WC gives BiSbSe3 in Cc a min. optical phonon freq. at Γ (imag. as negative) of 36.22 cm^-1.

GFN1-xTB (tight binding) gives 3R-MoSSe (+3% uniaxial strain parallel to [11-20]) a min. optical phonon freq. at Γ (imag. as negative) of 161.2 cm^-1.

DFT-PBEsol predicts that MoRh in No. 166 (+2% biaxial (0001) strain at constant perpendicular cell length) has a min. optical phonon freq. at Γ (imag. as negative) of 105.4 cm^-1.

EAM (force field) gives Ti2MoNi in No. 123 a min. optical phonon freq. at Γ (imag. as negative) of 151.3 cm^-1.

DFT (LDA) gives tetragonal CsO2 (under 4 GPa pressure) a min. optical phonon freq. at Γ (imag. as negative) of 198.4 cm^-1.

DFT-PBE predicts that AlNbC2 in No. 166 has a min. optical phonon freq. at Γ (imag. as negative) of 108.3 cm^-1.

DFT-r2SCAN gives BC8 C a min. optical phonon freq. at Γ (imag. as negative) of 775.1 cm^-1.

DFT-PBE gives Ti2SiGe in Pmmm (+2.4% biaxial strain in the (100) plane) a min. optical phonon freq. at Γ (imag. as negative) of 46.99 cm^-1.

DFT-r2SCAN predicts that a two-dimensional (2D) nanosheet of Ge2SSe (remark: doubtful: it relaxed to a cell whose proportions differ from the given one's by over 8%) has a min. optical phonon freq. at Γ (imag. as negative) of 42.39 cm^-1.

DFT-PBEsol predicts that LaLuO3 in No. 156 has a min. optical phonon freq. at Γ (imag. as negative) of 99.61 cm^-1.

MACE-MPA-0 (machine-learned potential) predicts that Li2InGaO4 in No. 12 has a min. optical phonon freq. at Γ (imag. as negative) of 141.8 cm^-1.

MACE-MPA-0 (machine-learned potential) gives Mn3Ag2Al5 in P4/mmm a min. optical phonon freq. at Γ (imag. as negative) of 41.66 cm^-1.

SevenNet-l3i5 (machine-learned potential) predicts that SrPbRu2O6 in No. 121 has a min. optical phonon freq. at Γ (imag. as negative) of -86.92 cm^-1.

DFT-PBEsol gives AgCo3 in Pmmm a min. optical phonon freq. at Γ (imag. as negative) of 123.6 cm^-1.

PET-OMat-S (machine-learned potential) gives RuCoAl2 in P4/mmm (at 9 GPa) a min. optical phonon freq. at Γ (imag. as negative) of 189.9 cm^-1.

PBE+D3(BJ) gives Sc2Se2Te in R3m (-0.5% biaxial strain in the (0001) plane) a min. optical phonon freq. at Γ (imag. as negative) of 63.25 cm^-1.

PET-MAD-S 1.6+D3(BJ) (machine-learned potential) predicts that a two-dimensional (2D) nanosheet of In2SeS has a min. optical phonon freq. at Γ (imag. as negative) of 35.87 cm^-1.

PET-OMat-S (machine-learned potential) predicts that NaCrSSe in R3m has a min. optical phonon freq. at Γ (imag. as negative) of 122.6 cm^-1.

DFT-PBE gives MgZn3Sb2S in P4/mmm a min. optical phonon freq. at Γ (imag. as negative) of -139.3 cm^-1.

rigid-ion Morse (force field) predicts that cuprite (Cu2O) has a min. optical phonon freq. at Γ (imag. as negative) of -32.30 cm^-1.

DFT-r2SCAN gives HfRe2 in No. 194 ((0001) plane strained biaxially by +1.5%) a min. optical phonon freq. at Γ (imag. as negative) of 68.90 cm^-1.

PET-MAD-S 1.6 (machine-learned potential) gives BaSrF4 in No. 123 a min. optical phonon freq. at Γ (imag. as negative) of 111.0 cm^-1.

optB88-vdW predicts that GaBP2 in No. 115 has a min. optical phonon freq. at Γ (imag. as negative) of 164.2 cm^-1.

PET-OMat-S (machine-learned potential) predicts that Ge9Si in R3m has a min. optical phonon freq. at Γ (imag. as negative) of 45.21 cm^-1.